Simulation summary

Task: estimate the rev-vdW-DF2 result for RhI on Si-terminated RhSi(011) (MnP prototype, axes b < a < c).
Answer: Bader charge on the adsorbate (net) -0.87 e, ΔΦ upon adsorption (1 adsorbate per 1.58 nm²) 0.17 eV and harmonic ν_max of the adsorbate 232 cm-1